Simulation summary

Formula, System, Method, Remark, Result
"OH-terminated m-HfO2(-111) (terminal OH: 2.3 nm⁻², bridging OH: 2.3 nm⁻²)", "surface Hf atom (bonded to 6 O, and to N of the adsorbate; 1.5 Å below the adsorbate-free surface's top heavy atom) beside the adsorbed product of the step O-H* + O-Hf(NEt2)3* → (O)2Hf(NEt2)2* + HNEt2 (earlier: Hf(NEt2)4 binds at O-H and loses NEt2 as HNEt2), θ = 0.76 nm⁻²", PBEsol ΔSCF on r2SCAN+rVV10 geometries, "its lab check passed, but had no case like this; the product may have lower forms; less sure for a transition metal in a compound", core-level Hf 4f7/2 binding-energy shift (relative to the substrate's own line) -0.16 eV
"silanol-terminated SiO2 (α-cristobalite, (101) face) with 4.9 single ≡Si–OH sites per nm²", "Hf atom (in C7H12HfNO; bonded to O, N and 5 C, and to O of the surface) of the adsorbed product of the step O-Hf(C5H5)(NMe2)2* + H2O → O-Hf(C5H5)(NMe2)(OH)* + HNMe2 (earlier: HfCp(NMe2)3 binds at O-H and loses NMe2 as HNMe2), θ = 0.61 nm⁻²", HSE06 ΔSCF on r2SCAN+rVV10 geometries, not checked against measurements; the product may have lower forms; less sure for a transition metal in a compound, core-level Hf 4f7/2 binding-energy shift (relative to Hf bonded to 3 N and 5 C in gaseous HfCp(NMe2)3) 1.32 eV
O(2×1)/Mo(110) with threefold-hollow adsorption at θ_O = 0.5, "Hf atom (bonded to 4 Br, and to 2 O of the surface) of intact adsorbed HfBr4, θ = 0.89 nm⁻²", RPBE ΔSCF on r2SCAN+rVV10 geometries, "not checked against measurements; partly dissociated, with a bond stretched by over 18%; less sure for a transition metal in a compound", "core-level Hf 4f7/2 binding-energy shift (relative to Hf bonded to 4 Br in gaseous HfBr4, after adding the adsorbate-free surface's work function) -2.43 eV"
clean (-111)-oriented monoclinic ZrO2 surface, "Hf atom (bonded to 4 N, and to 2 O of the surface) of intact adsorbed Hf(NMe2)4, θ = 0.75 nm⁻²", PBEsol ΔSCF on r2SCAN+rVV10 geometries, not checked against measurements; less sure for a transition metal in a compound, core-level Hf 4f7/2 binding-energy shift (relative to Hf bonded to 4 N in gaseous Hf(NMe2)4) 0.23 eV
hydroxylated α-Al2O3(0001) (15.3 bridging OH/nm²), "Hf atom (in C3H8HfN; bonded to N, and to 3 O of the surface) of the adsorbed product of the step O-H* + (O)2Hf(NEtMe)2* → (O)3Hf(NEtMe)* + HNEtMe (earlier: Hf(NEtMe)4 binds at O-H and loses NEtMe as HNEtMe, then the grafted group loses NEtMe as HNEtMe to another O-H), θ = 0.73 nm⁻²", HSE06 ΔSCF on r2SCAN+rVV10 geometries, not checked against measurements; the product may have lower forms; less sure for a transition metal in a compound, core-level Hf 4f7/2 binding-energy shift (relative to Hf bonded to 4 N in gaseous Hf(NEtMe)4) -0.54 eV
clean TiN(100), "Hf atom (bonded to 4 O, and to N of the surface) of intact adsorbed Hf(OMe)4, θ = 0.86 nm⁻²", RPBE ΔSCF on r2SCAN+rVV10 geometries, not checked against measurements; less sure for a transition metal in a compound, "core-level Hf 4f7/2 binding-energy shift (relative to Hf bonded to 4 O in gaseous Hf(OMe)4, after adding the adsorbate-free surface's work function) -2.84 eV"
"bare Ge(100), with buckled dimers (p(2×2))", "Hf atom (in C6H18HfN3; bonded to 3 N, and to 2 Ge of the surface) of the adsorbed product of the step Hf(NMe2)4 → Hf(NMe2)3* + NMe2*, coverage 0.78 per nm²", PBEsol ΔSCF on r2SCAN+rVV10 geometries, "not checked against measurements; the product may have lower forms; less sure, as electrons probably drifted into a level that the hole pulls down; less sure for a transition metal in a compound", core-level Hf 4f7/2 binding-energy shift (relative to Hf bonded to 4 N in gaseous Hf(NMe2)4) 0.45 eV
hydroxylated (001) face of anatase-phase TiO2 bearing 4.7 terminal OH groups per square nanometer, "Hf atom (in Cl3Hf; bonded to 3 Cl, and to 2 O of the surface) of the adsorbed product of the step O-H* + HfCl4 → O-HfCl3* + HCl, θ = 0.78 nm⁻²", r2SCAN ΔSCF on r2SCAN+rVV10 geometries, not checked against measurements; the real surface's full reconstruction is left out; the product may have lower forms; less sure for a transition metal in a compound, core-level Hf 4f7/2 binding-energy shift (relative to Hf bonded to 4 Cl in gaseous HfCl4) -1.92 eV; initial-state part of the Hf 4f7/2 shift (relative to Hf bonded to 4 Cl in gaseous HfCl4) -0.76 eV; final-state (screening) part of the Hf 4f7/2 shift (relative to Hf bonded to 4 Cl in gaseous HfCl4) -1.16 eV
bare Ir(111), "Hf atom (in C6H18HfN3; bonded to 3 N, and to 3 Ir of the surface) of the adsorbed product of the step Hf(NMe2)4 → Hf(NMe2)3* + NMe2*, coverage 0.98 per nm²", PBEsol ΔSCF on r2SCAN+rVV10 geometries, not checked against measurements; the product may have lower forms; less sure for a transition metal in a compound, "core-level Hf 4f7/2 binding-energy shift (relative to Hf bonded to 4 N in gaseous Hf(NMe2)4, after adding the adsorbate-free surface's work function) 0.55 eV"
amorphous Si3N4 bearing 4.3 NH2 groups and 4.3 NH groups per square nanometer, "Hf atom (bonded to 4 Br, and to 2 N of the surface) of intact adsorbed HfBr4, θ = 0.86 nm⁻²", HSE06 ΔSCF on r2SCAN+rVV10 geometries, "not checked against measurements; one small patch, and a learned potential made the glass; the surface is metastable, as it has a lower form; at best metastable, as a reacted form is lower; less sure, as electrons probably drifted into a level that the hole pulls down; less sure for a transition metal in a compound", core-level Hf 4f7/2 binding-energy shift (relative to Hf bonded to 4 Br in gaseous HfBr4) -2.75 eV
hydrogen-passivated Si(100)-2×1 surface with a single H on every dimer atom, "Hf atom (in HfI3; bonded to 3 I, and to Si of the surface) of the adsorbed product of the step Si-H* + HfI4 → Si-HfI3* + HI, θ = 0.85 nm⁻²", HSE06 ΔSCF on r2SCAN+rVV10 geometries, "not checked against measurements; the product may have lower forms; less sure, as electrons probably drifted into a level that the hole pulls down; less sure for a transition metal in a compound", core-level Hf 4f7/2 binding-energy shift (relative to Hf bonded to 4 I in gaseous HfI4) -1.92 eV